DFT results

compound & space group & case & functional & remark & result \\
\hline
θ-alumina & No. 12 & Mg–F defect pair (Mg$_{\mathrm{Al}}$–F$_{\mathrm{O}}$), charge -1, spin 1/2, on the O site with 3 Al at a mean 1.83 Å and the Al site with 6 O at a mean 1.93 Å, about C1 symmetry, nucleus: Al with 3 O at 1.77 to 1.80 Å and 1 F at 1.89 Å, with the most spin & r2SCAN on HSE06 geometries & this charge is never the stable one & ²⁷Al quadrupolar coupling constant 9.99 MHz; Voronoi spin population of the atom 0.303 electrons \\
wurtzite AlN & P63mc & Hf on Al's site next to Ti on Al's site, charge 0, spin 1, about C1 symmetry, nucleus: Al with 4 N at 1.85 to 1.90 Å, 3.15 Å from the atom with the most spin & HSE & - & ²⁷Al quadrupolar coupling constant 2.68 MHz; EFG asymmetry parameter η 0.76; Voronoi spin population of the atom 0.010 electrons; site-projected net spin of s character (PAW sphere) 0.004 electrons; PAW-sphere p spin population of the atom 0.005 electrons; N$_d$↑ − N$_d$↓ in the atom's PAW sphere 0.001 electrons \\